## Si (Fd$\bar{3}$m), Ru dopant on the Si lattice site at the Shockley partial with 90° between its line and Burgers vector, Burgers vector 1/6⟨112⟩, line along ⟨110⟩, glide plane (111), core structure: glide set, with the single-period reconstruction, one defect per 15.4 Å of line
HSE06 on r2SCAN geometries results
remark: not checked against measurements
most stable charge state (at the core, Fermi level at mid-gap): 0.00 e
most stable charge state (in the bulk, Fermi level at mid-gap): 0.00 e
transition level above the bulk valence band (0/-1, at the core): 0.59 eV
transition level above the bulk valence band (-1/-2, at the core): 0.91 eV

## pre-reaction complex of the gas-phase protolysis PtF$_5$I + HI → PtF$_4$I$_2$ + HF, triplet electronic state
r2SCAN-D4//ωB97X-D3(BJ) results
remark: not checked against measurements; strong spin-orbit coupling is left out
enthalpy at 298 K relative to the separated reactants: -36.7 kJ/mol

## polar orthorhombic (Pca21) Hf0.5Zr0.5O2 with Al on 3.12% of the cation sites and P on 3.12% of the cation sites, stress-free, one quasi-random Hf15Zr15AlPO64 cell
DFT (LDA) results
remark: not checked against measurements
lattice constant a: 5.214 Å
lattice constant b: 4.994 Å
lattice constant c: 5.007 Å

## H$_3$PO$_4$ etching of the Sn-O bond of the Sn(OH)$_3$-OIn(OH)$_2$(H$_2$O) cluster (model of an In, Ga, Zn or Sn oxide, e.g. IGZO or ITO) in water, 3 additional explicit water molecules, 1 M etchant, pathway in which the metal first binds the incoming group
ωB97M-V/C-PCM//B3LYP-D4 results
remark: this method missed its lab check; includes the metal's uptake of water; the metal may hold too few waters; forms with a further bridge, which can be much lower, were left out
Gibbs energy of the first transition state relative to the separated reactants (Sn-O forms, 25 °C): -88.9 kJ/mol
Gibbs energy of the first intermediate relative to the separated reactants (with the bond whole and a new group other than water on the metal, 25 °C): -154.8 kJ/mol
Gibbs energy of the second intermediate relative to the separated reactants (with the bond whole and a new group other than water on the metal, 25 °C): -100.0 kJ/mol
Gibbs energy of the third transition state relative to the separated reactants (Sn-O breaks, 25 °C): -98.1 kJ/mol
Gibbs energy of the product complex relative to the separated reactants (25 °C): -109.8 kJ/mol